formula	symmetry	case	theory	remark	result
amorphous InGaZnO_x (In/Ga/Zn molar ratio 3/1/2)	-	O atom (bonded to 2 In and 1 Ga; 3.35 Å from the defect) at interstitial H (charge +1; as a hydroxyl; nearest metals Zn at 2.5 Å, Ga at 2.5 Å, In at 2.6 Å, In at 2.8 Å and In at 2.9 Å)	r²SCAN	such values missed their lab check; a learned potential made the glass	electric quadrupole coupling constant C_Q of the O-17 nucleus 5.11 MHz; asymmetry ηQ of the quadrupole coupling tensor 0.55
hydrolytic Si–O cleavage facilitated by aqueous ethylenediamine in a SiF3-OSiH3 cluster representing SiO2	-	3 added explicit waters, c(etchant) = 1 mol/L, along the associative path	ωB97M-V/C-PCM//B3LYP-D4	this method missed its lab check; the change with temperature is unreliable; another path, with a much lower barrier, may be taken instead	decadic logarithm of the Eyring–Polanyi rate per bond in s⁻¹ at 80 °C with etchant at 1 mol dm⁻³ 6.2
non-crystalline HfO2 with 6.7 surface OH groups per square nanometer	-	reaction C4H4N* + H* → pyrrole at a full inhibitor layer of pyrrole (bound by pyrrole + OH* → C4H4N* + H2O; 3.3 per nm²), cell footprint 1.19 nm²	transition-state theory on rev-vdW-DF2//r²SCAN+rVV10	r2SCAN+rVV10 missed its lab check on layers' densities and losses; one patch of a glass that a learned potential made	Arrhenius activation energy of the forward reaction at 250 °C 0.38 eV; base-10 logarithm of the forward rate constant in s⁻¹ at 250 °C 9.2; lg(k_rev/s⁻¹), T = 250 °C 11.1; kB T² d ln k_des/dT for the gaseous product at 250 °C 0.57 eV; log10 of the rate coefficient for desorption of the gaseous product in s⁻¹ at 250 °C 11.3
gas-phase reaction Rh(MeCp)(chd) → Rh(cyclo[CH2CHCHCHCHCH])(MeCp) + H	-	chd: 1,3-cyclohexadiene	r²SCAN-D4//PBE0-D3(BJ)	not checked against measurements	ΔH_298K of reaction 330.2 kJ mol⁻¹
m-phase ZrO2 (P21/c) with a titanium content of 9.38% of all cations	-	relaxed lattice parameters and positions (zero stress), one Zr29Ti3O64 SQS, no configurational averaging	LDA	not checked against measurements	pseudocubic lattice parameter, shortest axis 5.055 Å; intermediate axis length of the pseudocubic unit cell 5.152 Å; longest pseudocubic lattice parameter 5.223 Å
reaction Ti(CH3CH(CH3)O)2* + H* → Ti(CH3CH(CH3)O)* + CH3CH(CH3)OH* on Al-terminated Al3Ti(110)	-	-	harmonic transition-state theory on r²SCAN+rVV10//rev-vdW-DF2	the same calculation in rev-vdW-DF2 missed its lab check on barriers; may include the slab's own magnetism; the saddle is only one stage's, and another may be higher; DFT didn't follow the whole path	log10 of the forward rate constant in site⁻¹ s⁻¹ at 200 °C and unit coverages -11.2; log10 of the forward rate constant in site⁻¹ s⁻¹ at 300 °C and unit coverages -6.9; log10 of the forward rate constant in site⁻¹ s⁻¹ at 400 °C and unit coverages -3.9
amorphous InGaZnO_x (In/Ga/Zn molar ratio 1/2/1)	-	Zn atom (bonded to 4 O at 1.90 to 2.08 Å), sample 1, generated by quenching, no defect introduced	r²SCAN	such values missed their lab check; a learned potential made the glass	zinc-67 quadrupolar coupling C_Q -21.7 MHz; asymmetry ηQ of the quadrupole coupling tensor 0.43
cluster of 2 Ir atoms on TiN(111) where the next N layer is replaced in full by O	-	unreacted adsorbed state	r²SCAN+rVV10	this method missed its lab check; rests on an intact structure that is metastable against reacting with the surface; an idealized termination	energy of the heaped or upright form less the flat-lying form 0.32 eV
noncrystalline SiO2 surface with 4.1 OH per 100 Å²	-	etch step (*O)2SiF2 + H2O(g) + H2O(g) → (*O)SiF2(OH) + *OH + H2O(g) (H2O breaking the Si-O back bond, with a second H2O as the proton's relay; once the site has reacted with 1 HF), attack on the 1.61 Å bond of the Si with pre-reaction bonds to F (1.57, 1.58 Å) and O (1.60, 1.61 Å), in a cell of 1.45 nm²	HSE06-D3(BJ)//r²SCAN+rVV10	not checked against measurements; one patch of a glass that a learned potential made; one site of one small amorphous model; the surface is metastable, as it has a lower form	coadsorption energy E_coads of both reactant molecules (negative = bound) -1.39 eV; overall reaction energy (isolated reactants to isolated products) -0.48 eV
sublimation In2(C2H6NO)2(Me)4(s) → In2(C2H6NO)2(Me)4(g) (C2H6NO has SMILES CN(C)[O-])	-	molecular crystal, P21/c symmetry, primitive-cell Z = 2, hypothetical structure with the Ga analogue as template	rev-vdW-DF2	this method missed its lab check on differences between like compounds; the real compound may be bridged, and far less volatile	change in zero-point vibrational energy (ZPVE) upon sublimation -3.6 kJ mol⁻¹
bare Ge(100) in the p(2×2) buckled-dimer reconstruction	-	N atom (bonded to 2 C and Si, and to Ge of the surface) of intact adsorbed SiMe3(NMe2), θ = 0.78 nm⁻²	r²SCAN ΔSCF on r²SCAN+rVV10 geometries	its lab check passed, but had no case like this	binding energy Eb of the nitrogen 1s level with respect to the vacuum level of the surface without adsorbates (calibrated to one measured line) 404.62 eV
cubic Al3Sc	Pm-3m, no. 221	free-standing 0.61 nm thick (100) film, 3 atomic layers, Al-terminated on both sides, ordered H adlayer of 6 atoms/nm² on the top surface	PBEsol on rescaled r²SCAN geometries	this method missed its lab check on elements' work functions	mean work function φ (upper and lower surfaces) 4.22 eV
non-crystalline Al2O3 with 7.2 surface OH groups per square nanometer	-	reaction [C4H12NSi]* + Ru(tmm)(CO)3 → [C4H12NSi]Ru(tmm)(CO)2* + CO (Ru(tmm)(CO)3 = tricarbonyl(trimethylenemethane)ruthenium) at a full inhibitor layer of bis(dimethylamino)dimethylsilane (bound by SiMe2(NMe2)2 + H* → SiC4H12N* + C2H7N; 1.8 per nm²), cell footprint 1.11 nm²	r²SCAN+rVV10	not checked against measurements; an unconfirmed saddle; one patch of a glass that a learned potential made; the slab has a lower form	apparent barrier (transition state vs. separated reactants) 1.55 eV; energy barrier with respect to the adsorbed state 2.09 eV
InGaZnO4	P2/m	Ga on Zn's site next to interstitial O, Ga and Zn ordered in rows, charge -1, C1 symmetry, local vibrational mode: the only one found about its light atoms	RPBE at r²SCAN's lattice	its lab check passed, but had no case like this; further local modes may be missing	harmonic wavenumber 894 cm⁻¹
post-reaction complex for the gas-phase ligand metathesis MoCl5 + AlI3 → MoCl4I + AlClI2	-	spin multiplicity 2	ωB97M-V//ωB97X-D3(BJ)	not checked against measurements	enthalpy relative to the separated reactants at 298 K -113.0 kJ mol⁻¹
fcc Al Σ29(730)/[001] symmetric tilt boundary	-	-	RPBE	not checked against measurements	work of separation 1.35 J m⁻²